Simulation summary

We ran r2SCAN+rVV10 on a single Ir adatom on Mo(110), with half a layer of O in threefold hollows (2×1) and found that its distance to the closest Mo atom at the transition state for the easiest surface hop is 2.28 angstrom, its adatom height at the transition state of the easiest hop, relative to the clean surface's outermost atom is 0.78 angstrom, its Bader charge at the saddle point for the most favorable hop is -0.52 e and its absolute Hirshfeld spin moment of the adatom at the saddle point of the easiest hop is 0.00 Bohr magnetons.